Computed values

r2SCAN+rVV10 predicts that rhombohedral Ga<sub>4</sub>HgP<sub>4</sub>Te [#160] ((0001) plane strained biaxially by -1.2%) has a volume of 22.0 Å³ per atom.
DFT-LDA predicts that orthorhombic IrCrSe [#63] has a density of states within about 0.2 eV of the Fermi level of 0.438 states/eV per atom.
DFT (PBEsol) gives tetragonal ordered Ga<sub>0.6</sub>Al<sub>0.4</sub>N [#119] (under an applied pressure of 2 GPa) a lowest optical phonon at the zone centre (negative if imaginary) of 138.8 cm⁻¹, a mean lattice thermal conductivity at 300 K of 102.3 W/(m K), a lattice thermal conductivity across the c axis at 300 K of 122.5 W/(m K) and a mean lattice thermal conductivity at 300 K with a single isotope of each element of 111.9 W/(m K). In the lab, Ga0.6Al0.4N (alloy, P63mc) shows a thermal conductivity of 25 W/(m K) (300 K, 0.7 um thick HVPE film on sapphire, 3-omega).
DFT-LDA gives tetragonal Al<sub>5</sub>PtCo<sub>4</sub> [#123] a calculated band gap of 0.00 eV.
r2SCAN+rVV10 predicts that K2Li2TeSe [Pmc21] has a volume of 25.9 Å³ per atom.
HSE06 hybrid DFT predicts that monoclinic magnesium metavanadate [#12] ((010) plane strained biaxially by -2.4%) has a lowest optical phonon at the zone centre (negative if imaginary) of 102.2 cm⁻¹.
PET-OMat-S+D3(BJ) (machine-learned potential) predicts that tetragonal ordered In<sub>0.25</sub>Al<sub>0.75</sub>Sb [#121] has a volume of 30.5 Å³ per atom.
r2SCAN meta-GGA gives rhombohedral AlIn<sub>3</sub>ScN<sub>5</sub> [#160] (under uniaxial strain of +2% in the [1-100] direction) (remark: without LO-TO splitting) a top optical phonon of 742 cm⁻¹.